MnCu2 (0001) surface in P-3m1, 12.5 Å slab / DFT-LDA (remark: doubtful) / D(E) averaged from about 0.2 eV below to about 0.2 eV above EF: 1.144 states/eV per atom
PtPI in P3m1 / DFT-LDA / D(E) averaged from about 0.2 eV below to about 0.2 eV above EF: 0.421 states/eV per atom / mean Fermi speed: 5.625 10⁵ m/s
C40 TaSi2 (0001) surface in P6422, 11.0 Å slab / vdW-DF-cx / D(E) averaged from about 0.2 eV below to about 0.2 eV above EF: 0.733 states/eV per atom
TaGe2, (0001) surface slab, ~11 Å thick / DFT (PBEsol) / D(E) averaged from about 0.2 eV below to about 0.2 eV above EF: 0.711 states/eV per atom
NaTl-type LiZn (111) surface in Fd-3m, 7.1 Å slab / revPBE (remark: doubtful: the k-mesh, or the interpolation on it, may be too coarse) / D(E) averaged from about 0.2 eV below to about 0.2 eV above EF: 0.310 states/eV per atom
TiVCN (110) surface in P4/mmm, 6.2 Å slab / DFT (r2SCAN) / D(E) averaged from about 0.2 eV below to about 0.2 eV above EF: 0.638 states/eV per atom
B2 CoAl / DFT-LDA / D(E) averaged from about 0.2 eV below to about 0.2 eV above EF: 0.460 states/eV per atom / mean Fermi speed: 3.162 10⁵ m/s
CdI2-type FeCl2, 2D slab, layer count 1 / rev-vdW-DF2 / D(E) averaged from about 0.2 eV below to about 0.2 eV above EF: 0.803 states/eV per atom / spin polarisation of the electronic states near the Fermi level: -100 % / largest single-site spin moment (m_max): 3.499 μ_B
IrAl3 in Pm-3m / DFT (r2SCAN) / D(E) averaged from about 0.2 eV below to about 0.2 eV above EF: 0.250 states/eV per atom / mean Fermi speed: 9.890 10⁵ m/s
YCBr in C2/m, sheet, 2 layers / r2SCAN+rVV10 / D(E) averaged from about 0.2 eV below to about 0.2 eV above EF: 0.252 states/eV per atom
Ta2O5, (010) surface slab, ca. 13 Å thick, outermost oxygen exchanged for sulfur / DFT-LDA (remark: doubtful) / D(E) averaged from about 0.2 eV below to about 0.2 eV above EF: 0.292 states/eV per atom
VSnS4 in P2/m, 2D slab, layer count 1 / DFT-LDA / D(E) averaged from about 0.2 eV below to about 0.2 eV above EF: 0.438 states/eV per atom / spin polarisation of the electronic states near the Fermi level: 44.03 % / largest single-site spin moment (m_max): 0.788 μ_B
WHfSe4 in Cm / DFT-LDA / D(E) averaged from about 0.2 eV below to about 0.2 eV above EF: 0.515 states/eV per atom
Al2Cu, (001) surface slab, around 13 Å thick, {111} surface in the parent cubic setting / optB86b-vdW / D(E) averaged from about 0.2 eV below to about 0.2 eV above EF: 0.367 states/eV per atom
Hf2Zr2C3N (11-20) surface in R-3m, 4.9 Å slab / DFT (PBEsol) / D(E) averaged from about 0.2 eV below to about 0.2 eV above EF: 0.470 states/eV per atom
NbO (110) surface in Pm-3m, 13.8 Å slab / DFT (r2SCAN) / D(E) averaged from about 0.2 eV below to about 0.2 eV above EF: 0.499 states/eV per atom
MnFePdNi in P4mm, (110) surface, 5.7 Å film / DFT (r2SCAN) / D(E) averaged from about 0.2 eV below to about 0.2 eV above EF: 0.578 states/eV per atom / spin polarisation of the electronic states near the Fermi level: -47.97 % / largest single-site spin moment (m_max): 4.176 μ_B
MgZrRuGa (110) surface in F-43m, 6.8 Å slab / DFT (PBEsol) / D(E) averaged from about 0.2 eV below to about 0.2 eV above EF: 0.752 states/eV per atom
SnSiGe2 in P3m1 / DFT-LDA / D(E) averaged from about 0.2 eV below to about 0.2 eV above EF: 0.092 states/eV per atom
Pt2GeSi (100) surface in Pmn21, 7.2 Å slab / DFT (PBE) / D(E) averaged from about 0.2 eV below to about 0.2 eV above EF: 0.407 states/eV per atom
GaSb in I-4m2 / DFT (PBEsol) / D(E) averaged from about 0.2 eV below to about 0.2 eV above EF: 0.383 states/eV per atom / mean Fermi speed: 12.24 10⁵ m/s
NaTl, (110) film, about 8 Å thick, with Cd for the outermost Na / DFT (PBE) / D(E) averaged from about 0.2 eV below to about 0.2 eV above EF: 0.649 states/eV per atom
SbAs (11-20) surface in R3m, 18.3 Å slab / r2SCAN+D4 / D(E) averaged from about 0.2 eV below to about 0.2 eV above EF: 0.170 states/eV per atom
Pd (111) surface, 11.2 Å slab / DFT (PBEsol) / D(E) averaged from about 0.2 eV below to about 0.2 eV above EF: 2.205 states/eV per atom
Pt3Se4Te2 in P3m1, sheet, 2 layers / PBE+D3(BJ) / D(E) averaged from about 0.2 eV below to about 0.2 eV above EF: 0.302 states/eV per atom
TaN, (10-10) film, about 8 Å thick / WC / D(E) averaged from about 0.2 eV below to about 0.2 eV above EF: 0.383 states/eV per atom
AlB2N2P (100) surface in Imm2, 3.8 Å slab / PBE+D3 / D(E) averaged from about 0.2 eV below to about 0.2 eV above EF: 0.386 states/eV per atom
Ti3Sn in Cmcm / PW91 / D(E) averaged from about 0.2 eV below to about 0.2 eV above EF: 0.991 states/eV per atom
Ti2CN in R-3m / DFT-LDA / D(E) averaged from about 0.2 eV below to about 0.2 eV above EF: 0.319 states/eV per atom / mean Fermi speed: 6.165 10⁵ m/s
ZrTiSi2 in Pmn21 / optB88-vdW / D(E) averaged from about 0.2 eV below to about 0.2 eV above EF: 0.309 states/eV per atom
tetragonal CsO2 (100) surface, 4.5 Å slab / DFT (PBE) / D(E) averaged from about 0.2 eV below to about 0.2 eV above EF: 2.089 states/eV per atom
CaBi2 in Cmcm / optB88-vdW / D(E) averaged from about 0.2 eV below to about 0.2 eV above EF: 0.380 states/eV per atom